DFT results

KYHf3CN4 (R3m) by HSE06 -> lattice thermal conductivity κ_a at room temperature (Boltzmann transport, HSE06 hybrid functional) 17.03 W/m·K, κ_L along b at room temperature (BTE, HSE06) 17.03 W/m·K, phonon thermal conductivity along c at room temperature from Boltzmann transport calculations with the HSE06 hybrid functional 2.91 W/m·K, Λ_50 at room temperature (phonon BTE, HSE06) 21.9 nm, HSE06-BTE average κ_lat at room temperature with no isotope scattering 12.56 W/m·K, relative weight of the four-phonon channel in the scattering of phonons that carry heat, from HSE06-based Boltzmann transport at room temperature 8.7 %
SrAlGeO₃(BO₃) (R3̄, no. 148) by HSE06 -> lattice thermal conductivity κ_a at room temperature (Boltzmann transport, HSE06 hybrid functional) 10.10 W/m·K, κ_L along b at room temperature (BTE, HSE06) 10.10 W/m·K, phonon thermal conductivity along c at room temperature from Boltzmann transport calculations with the HSE06 hybrid functional 2.78 W/m·K, Λ_50 at room temperature (phonon BTE, HSE06) 24.5 nm, HSE06-BTE average κ_lat at room temperature with no isotope scattering 7.76 W/m·K, relative weight of the four-phonon channel in the scattering of phonons that carry heat, from HSE06-based Boltzmann transport at room temperature 6.2 %
CsAgCuTaTe₄ (Pma2, no. 28) by HSE06 -> lattice thermal conductivity κ_a at room temperature (Boltzmann transport, HSE06 hybrid functional) 0.13 W/m·K, κ_L along b at room temperature (BTE, HSE06) 0.61 W/m·K, phonon thermal conductivity along c at room temperature from Boltzmann transport calculations with the HSE06 hybrid functional 0.57 W/m·K, Λ_50 at room temperature (phonon BTE, HSE06) 11.7 nm, HSE06-BTE average κ_lat at room temperature with no isotope scattering 0.44 W/m·K, relative weight of the four-phonon channel in the scattering of phonons that carry heat, from HSE06-based Boltzmann transport at room temperature 21.0 %
ZnAlON (Pna2₁, no. 33) by HSE06 -> lattice thermal conductivity κ_a at room temperature (Boltzmann transport, HSE06 hybrid functional) 15.17 W/m·K, κ_L along b at room temperature (BTE, HSE06) 15.20 W/m·K, phonon thermal conductivity along c at room temperature from Boltzmann transport calculations with the HSE06 hybrid functional 19.64 W/m·K, Λ_50 at room temperature (phonon BTE, HSE06) 203.7 nm, HSE06-BTE average κ_lat at room temperature with no isotope scattering 16.99 W/m·K, relative weight of the four-phonon channel in the scattering of phonons that carry heat, from HSE06-based Boltzmann transport at room temperature 7.4 %
AgNiCoO₄ (P2/c, no. 13) by HSE06 -> lattice thermal conductivity κ_a at room temperature (Boltzmann transport, HSE06 hybrid functional) 20.64 W/m·K, κ_L along b at room temperature (BTE, HSE06) 55.25 W/m·K, phonon thermal conductivity along c at room temperature from Boltzmann transport calculations with the HSE06 hybrid functional 63.67 W/m·K, Λ_50 at room temperature (phonon BTE, HSE06) 52.2 nm, HSE06-BTE average κ_lat at room temperature with no isotope scattering 47.93 W/m·K, relative weight of the four-phonon channel in the scattering of phonons that carry heat, from HSE06-based Boltzmann transport at room temperature 9.0 %
Mg₃CdO₄ (Pmn2₁, no. 31) by HSE06 -> lattice thermal conductivity κ_a at room temperature (Boltzmann transport, HSE06 hybrid functional) 21.89 W/m·K, κ_L along b at room temperature (BTE, HSE06) 20.47 W/m·K, phonon thermal conductivity along c at room temperature from Boltzmann transport calculations with the HSE06 hybrid functional 25.71 W/m·K, Λ_50 at room temperature (phonon BTE, HSE06) 245.6 nm, HSE06-BTE average κ_lat at room temperature with no isotope scattering 23.59 W/m·K, relative weight of the four-phonon channel in the scattering of phonons that carry heat, from HSE06-based Boltzmann transport at room temperature 5.1 %
Sm₂GeO₅ (C2/c, no. 15) by HSE06 -> lattice thermal conductivity κ_a at room temperature (Boltzmann transport, HSE06 hybrid functional) 2.68 W/m·K, κ_L along b at room temperature (BTE, HSE06) 2.64 W/m·K, phonon thermal conductivity along c at room temperature from Boltzmann transport calculations with the HSE06 hybrid functional 2.76 W/m·K, Λ_50 at room temperature (phonon BTE, HSE06) 24.3 nm, HSE06-BTE average κ_lat at room temperature with no isotope scattering 2.66 W/m·K, relative weight of the four-phonon channel in the scattering of phonons that carry heat, from HSE06-based Boltzmann transport at room temperature 8.4 %
MgZnS₂ (I4̄2d, no. 122) by HSE06 -> lattice thermal conductivity κ_a at room temperature (Boltzmann transport, HSE06 hybrid functional) 14.30 W/m·K, κ_L along b at room temperature (BTE, HSE06) 14.30 W/m·K, phonon thermal conductivity along c at room temperature from Boltzmann transport calculations with the HSE06 hybrid functional 15.53 W/m·K, Λ_50 at room temperature (phonon BTE, HSE06) 187.4 nm, HSE06-BTE average κ_lat at room temperature with no isotope scattering 15.22 W/m·K, relative weight of the four-phonon channel in the scattering of phonons that carry heat, from HSE06-based Boltzmann transport at room temperature 8.4 %
LaCu₂O₄ (C2/c, no. 15) by HSE06 (remark: without scattering by spins, k-mesh untested) -> lattice thermal conductivity κ_a at room temperature (Boltzmann transport, HSE06 hybrid functional) 10.69 W/m·K, κ_L along b at room temperature (BTE, HSE06) 13.42 W/m·K, phonon thermal conductivity along c at room temperature from Boltzmann transport calculations with the HSE06 hybrid functional 10.64 W/m·K, HSE06-BTE average κ_lat at room temperature with no isotope scattering 11.47 W/m·K, lattice thermal conductivity along the most conductive direction at room temperature from the Boltzmann transport equation with HSE06 13.42 W/m·K
La₃CuO₆ (P2/m, no. 10) by HSE06 -> lattice thermal conductivity κ_a at room temperature (Boltzmann transport, HSE06 hybrid functional) 5.37 W/m·K, κ_L along b at room temperature (BTE, HSE06) 5.19 W/m·K, phonon thermal conductivity along c at room temperature from Boltzmann transport calculations with the HSE06 hybrid functional 4.41 W/m·K, Λ_50 at room temperature (phonon BTE, HSE06) 21.3 nm, HSE06-BTE average κ_lat at room temperature with no isotope scattering 4.94 W/m·K, relative weight of the four-phonon channel in the scattering of phonons that carry heat, from HSE06-based Boltzmann transport at room temperature 8.0 %
RuIr₂ZnGa₂Ge₂ (Pnna, no. 52) by HSE06 (remark: k-mesh untested) -> lattice thermal conductivity κ_a at room temperature (Boltzmann transport, HSE06 hybrid functional) 2.18 W/m·K, κ_L along b at room temperature (BTE, HSE06) 2.32 W/m·K, phonon thermal conductivity along c at room temperature from Boltzmann transport calculations with the HSE06 hybrid functional 1.69 W/m·K, HSE06-BTE average κ_lat at room temperature with no isotope scattering 2.08 W/m·K, lattice thermal conductivity along the most conductive direction at room temperature from the Boltzmann transport equation with HSE06 2.32 W/m·K
AlVO4 (P-1) by HSE06 -> lattice thermal conductivity κ_a at room temperature (Boltzmann transport, HSE06 hybrid functional) 9.27 W/m·K, κ_L along b at room temperature (BTE, HSE06) 8.49 W/m·K, phonon thermal conductivity along c at room temperature from Boltzmann transport calculations with the HSE06 hybrid functional 7.43 W/m·K, Λ_50 at room temperature (phonon BTE, HSE06) 70.4 nm, HSE06-BTE average κ_lat at room temperature with no isotope scattering 8.44 W/m·K, relative weight of the four-phonon channel in the scattering of phonons that carry heat, from HSE06-based Boltzmann transport at room temperature 6.3 %
Na₄Tl₄Al₆Si₆O₂₄BrF (P2, no. 3) by HSE06 -> lattice thermal conductivity κ_a at room temperature (Boltzmann transport, HSE06 hybrid functional) 1.02 W/m·K, κ_L along b at room temperature (BTE, HSE06) 1.00 W/m·K, phonon thermal conductivity along c at room temperature from Boltzmann transport calculations with the HSE06 hybrid functional 1.01 W/m·K, Λ_50 at room temperature (phonon BTE, HSE06) 1.3 nm, HSE06-BTE average κ_lat at room temperature with no isotope scattering 1.01 W/m·K, relative weight of the four-phonon channel in the scattering of phonons that carry heat, from HSE06-based Boltzmann transport at room temperature 18.5 %
Cu₂In₂TeS₃ (C2, no. 5) by HSE06 -> lattice thermal conductivity κ_a at room temperature (Boltzmann transport, HSE06 hybrid functional) 6.51 W/m·K, κ_L along b at room temperature (BTE, HSE06) 5.68 W/m·K, phonon thermal conductivity along c at room temperature from Boltzmann transport calculations with the HSE06 hybrid functional 6.17 W/m·K, Λ_50 at room temperature (phonon BTE, HSE06) 151.6 nm, HSE06-BTE average κ_lat at room temperature with no isotope scattering 6.15 W/m·K, relative weight of the four-phonon channel in the scattering of phonons that carry heat, from HSE06-based Boltzmann transport at room temperature 17.0 %
HfSnO₄ (C2/c, no. 15) by HSE06 -> lattice thermal conductivity κ_a at room temperature (Boltzmann transport, HSE06 hybrid functional) 6.57 W/m·K, κ_L along b at room temperature (BTE, HSE06) 3.95 W/m·K, phonon thermal conductivity along c at room temperature from Boltzmann transport calculations with the HSE06 hybrid functional 6.50 W/m·K, Λ_50 at room temperature (phonon BTE, HSE06) 25.4 nm, HSE06-BTE average κ_lat at room temperature with no isotope scattering 5.71 W/m·K, relative weight of the four-phonon channel in the scattering of phonons that carry heat, from HSE06-based Boltzmann transport at room temperature 6.3 %
RbMn₄O₈ (C2/m, no. 12) by HSE06 (remark: without scattering by spins) -> lattice thermal conductivity κ_a at room temperature (Boltzmann transport, HSE06 hybrid functional) 11.42 W/m·K, κ_L along b at room temperature (BTE, HSE06) 13.59 W/m·K, phonon thermal conductivity along c at room temperature from Boltzmann transport calculations with the HSE06 hybrid functional 3.00 W/m·K, HSE06-BTE average κ_lat at room temperature with no isotope scattering 8.77 W/m·K, lattice thermal conductivity along the most conductive direction at room temperature from the Boltzmann transport equation with HSE06 13.59 W/m·K